{"compound": "wurtzite ZnO(0001) film sandwiched between C-terminated TiC(111) electrodes under short-circuit conditions", "system": "8 cation monolayers, single-domain state, abrupt contacts to rs-TiC strained onto the film", "method": "r2SCAN+rVV10", "remark": "not checked against measurements; the electrode is strained by up to 5.7%; an electrode reconstructed", "out-of-plane strain in the film's middle (relative to the bulk at the same in-plane lattice) [%]": 0.1}
{"compound": "tetragonal PbTiO₃(001) thin film (space group P4mm) with iron (001) top and bottom electrodes shorted together", "system": "monodomain ferroelectric of 17 cation planes with PbO terminations, bcc iron epitaxially strained to it, atomically sharp interfaces", "method": "r2SCAN+rVV10", "remark": "not checked against measurements", "out-of-plane strain in the film's middle (relative to the bulk at the same in-plane lattice) [%]": -1.2, "mean out-of-plane polar cation-anion offset in the bulk [Å]": 0.41}